rev-vdW-DF2 run on transfer of C2H5 from adsorbed Ru(C2H5) to the Ru(10-15) surface, leaving a Ru adatom (remark: this method puts whole depositions too far uphill) finished: ΔrE for separately adsorbed species = 0.09 eV
r2SCAN+rVV10//rev-vdW-DF2 run on the reaction Mo(N(CH3)2)2* → Mo(CH3NCH2)(N(CH3)2)* + H* on Mo(111) (remark: this method puts whole depositions too far uphill) finished: ΔrE for separately adsorbed species = -0.28 eV
optB88-vdW//r2SCAN+rVV10 run on a-HfO2 slab with 6.7 surface OH per nm², reaction O-H* + HfI4 → O-HfI3* + HI at a full inhibitor layer of ethanol (bound by EtOH + OH* → C2H5O* + H2O; 5.9 per nm²), 1.19 nm² of surface per supercell (remark: not checked against measurements; one patch of a glass that a learned potential made) finished: E(adsorbed products) − E(separated reactants) = 0.23 eV
optB88-vdW//r2SCAN+rVV10 run on a-SiO2 slab with 4.1 surface OH per nm², reaction Mo(cht)(CO)3 → Mo(cht)(CO)2* + CO (Mo(cht)(CO)3 = tricarbonyl(cycloheptatriene)molybdenum) at a full inhibitor layer of bis(dimethylamino)dimethylsilane (bound by SiMe2(NMe2)2 + H* → SiC4H12N* + C2H7N; 2.1 per nm²), less one molecule per cell,, 1.45 nm² of surface per supercell (remark: not checked against measurements; one patch of a glass that a learned potential made; the reference layer relaxed to a lower form; the separated products may be too high; the slab has a lower form) finished: ΔE, separated reactants → separated products = 1.18 eV
HSE06-D3(BJ)//r2SCAN+rVV10 run on OH-terminated a-MoO3 (4.1 OH/nm²) as a model for molybdenum native oxide, reaction [C2H3O2]* + HfCl4 → Cl* + [C2H3O2]HfCl3* at a full inhibitor layer of acetic acid (bound by AcOH + OH* → C2H3O2* + H2O; 4.1 per nm²), less one molecule per cell,, 1.46 nm² of surface per supercell (remark: not checked against measurements; a structure isn't fully relaxed; one patch of a glass that a learned potential made; other bonds change too; the reference layer relaxed to a lower form) finished: E(adsorbed products) − E(separated reactants) = -1.26 eV
RPBE//rev-vdW-DF2 run on surface reaction Al(C2H5)2(acac)(ads) → Al(C2H5)2(ads) + acac(ads) on Al/Sc-terminated Al3Sc(111), acac: acetylacetonate (remark: this method puts whole depositions too far uphill) finished: ΔrE for separately adsorbed species = -0.67 eV
rev-vdW-DF2//r2SCAN+rVV10 run on clean W(110), reaction SiH3(NiPr2) → SiH2(NiPr2)* + H* (SiH3(NiPr2) = (diisopropylamino)silane) at a full inhibitor layer of butanethiol (bound by BuSH → C4H9* + S* + ½ H2; 2.7 per nm²), 1.48 nm² of surface per supercell (remark: not checked against measurements; the inhibitors move aside, over an unknown barrier) finished: E(adsorbed products) − E(separated reactants) = -2.04 eV
rev-vdW-DF2 run on surface reaction Rh(acac)(CO)(ads) → Rh(CO)(ads) + acac(ads) on Rh(111), acac: acetylacetonate (remark: this method puts whole depositions too far uphill) finished: ΔrE for separately adsorbed species = 0.49 eV
RPBE//r2SCAN+rVV10 run on Cu(100) + 3.9 Cl nm⁻² (terrace), etch step *CuCl + *Cl → CuCl2(g) (the Cu is an adatom, and takes Cl from the terrace), periodic surface cell, 1.01 nm² in area (remark: not checked against measurements; the open-shell product is less sure) finished: reaction energy including product desorption = 1.84 eV, ΔE_des of the gaseous product = 2.12 eV
r2SCAN+rVV10//rev-vdW-DF2 run on H2* + F* → HF* + H* on an Al-terminated Al3Ti(110) slab (remark: not checked against measurements) finished: ΔrE for separately adsorbed species = 1.17 eV